DFT results

## Br2HgI3La (space group No. 6)
r2SCAN+rVV10 results
theoretical energy gap: 2.06 eV

## AlKO4Ti (space group No. 34), start: r²SCAN
GW (G₀W₀@r2SCAN) results
theoretical energy gap: 7.67 eV

## B4N4P4Se3 (space group No. 12)
HSE06 hybrid DFT results
theoretical energy gap: 2.76 eV

## Ba2SSe3 (space group No. 42)
G0W0 with spin-orbit coupling results
theoretical energy gap: 2.43 eV

## Na2S4SbTl (space group No. 114)
G0W0 with spin-orbit coupling results
theoretical energy gap: 3.29 eV

## As4Mn2SiTh (space group No. 121)
HSE06 hybrid DFT results
theoretical energy gap: 0.46 eV

## LiSr2Pt2 (space group Immm)
r2SCAN meta-GGA results
theoretical energy gap: 0.00 eV

## SrPbO2 (space group R-3m)
HSE06 hybrid DFT results
theoretical energy gap: 2.52 eV